Simulation summary

Crystal & Space group & System & Method & Remark & Result \\
\hline
Rb$_3$NbSe$_3$Te & R3m & - & vdW-DF3-opt2 & - & theoretical band gap 1.7 eV \\
ZrZnCu & P-6m2 & - & r2SCAN+rVV10 & - & near-Fermi-level density of states (DOS, window half-width ≈ 0.2 eV) 0.579 states/eV per atom; mean carrier speed at the Fermi energy 4.617 10⁵ m/s; unscreened plasma energy averaged over polarisation directions 4.879 eV; intraband plasma energy for polarisation parallel to the c axis 7.081 eV; orientationally averaged ρλ figure of merit 10.81 10⁻¹⁶ Ω m²; in-plane ρλ product 21.27 10⁻¹⁶ Ω m² \\
PdPtAgGa & I4/mmm & - & r2SCAN meta-GGA & - & lattice parameter a 4.125 Å; c-axis length 14.38 Å; volumetric mass density 13.00 g/cc; mean nearest-neighbor separation 2.656 Å; shortest bond length from Pd to its first coordination sphere 2.617 Å; largest Pd–ligand distance in the first coordination shell 3.148 Å \\
Rb$_2$YGaBr$_6$ & R-3 & - & r2SCAN meta-GGA & doubtful & electron effective mass m* 0.85 m_e \\
Ti$_4$W & I4/m & - & r2SCAN meta-GGA & - & volumetric mass density 7.367 g/cc; mean nearest-neighbor separation 2.677 Å; lattice parameter a 7.234 Å; c-axis length 3.233 Å; mean distance between the tungsten site and the 8 closest atoms 2.677 Å \\
HgBe$_5$S$_3$Se$_3$ & P3m1 & - & r2SCAN meta-GGA & - & lowest zone-center optical phonon frequency (negative if imaginary) 28.39 1/cm; average ε$_∞$ 5.832; static refractive index n(0) averaged over directions 2.415 \\
CdHg$_3$ZnSe$_5$ & Imm2 & - & PET-OMAD-S (machine-learned potential) & - & bulk elastic modulus 53 GPa \\
SiGe$_7$ & P3m1 & - & DFT (PBEsol) & doubtful: the gap is so narrow that the bands may be crossed or inverted & theoretical minimum vertical band gap 0.080 eV \\
LiThNS & R-3m & - & optB88-vdW & - & enthalpy of formation -2.0 eV/atom \\
BeCd$_2$S$_3$ & I-4m2 & - & DFT (PBEsol) & - & bulk elastic modulus 71 GPa \\
MoB & I41/amd & +0.75% shear strain between [110] and [001] & r2SCAN+SOC & - & near-Fermi-level density of states (DOS, window half-width ≈ 0.2 eV) 0.321 states/eV per atom; energy difference ΔE with respect to the unstrained lattice 0.409 meV/atom; shear stress σ$_s$ 1.696 GPa \\
MgPd$_5$ & Cmmm & at p = 3 GPa & TASK & - & near-Fermi-level density of states (DOS, window half-width ≈ 0.2 eV) 0.904 states/eV per atom \\